Calculated properties

The copper–lutetium complex (Cu_i–Lu_Hf) in monoclinic HfO2 (charge +1, spin 1/2, about C1 symmetry, nucleus: O with 1 Cu at 1.90 Å, 2 Hf at 2.13 to 2.15 Å and 1 Lu at 2.28 Å, 1.9 Å from the atom with the most spin) was studied in PBEsol on HSE06 geometries, where its isotropic ¹⁷O hyperfine constant A_iso equals -24.7 MHz, its axial component of the ¹⁷O hyperfine tensor, (A∥ − A_iso)/2 equals -18.7 MHz, its e²qQ/h for ¹⁷O equals -4.15 MHz and its local spin population from Voronoi analysis equals 0.112 electrons.
Within HSE, Cl on O's site next to Ga on Al's site in α-Al2O3 [R-3c] (charge +2, spin 1/2, about C1 symmetry, nucleus: O with 4 Al at 1.90 to 2.10 Å, 2.34 Å from the atom with the most spin) is found to have an isotropic ¹⁷O hyperfine constant A_iso of -42.4 MHz, an axial component of the ¹⁷O hyperfine tensor, (A∥ − A_iso)/2 of -53.4 MHz, an e²qQ/h for ¹⁷O of -3.88 MHz, an EFG asymmetry (V_xx − V_yy)/V_zz of 0.39, a local spin population from Voronoi analysis of 0.317 electrons and an integrated s spin density inside the atomic PAW sphere of 0.008 electrons.
Within PBEsol on HSE06 geometries, the vacancy–chlorine complex (v_O–Cl_O) in monoclinic O2Zr (charge +2, spin 1/2, on the O site with 3 Zr at a mean 2.09 Å and the O site with 3 Zr at a mean 2.09 Å, about C1 symmetry, nucleus: O with 4 Zr at 2.08 to 2.33 Å, 5.63 Å from the atom with the most spin) is found to have an isotropic ¹⁷O hyperfine constant A_iso of -8.14 MHz, an axial component of the ¹⁷O hyperfine tensor, (A∥ − A_iso)/2 of -1.23 MHz, an e²qQ/h for ¹⁷O of 0.84 MHz and a local spin population from Voronoi analysis of 0.009 electrons.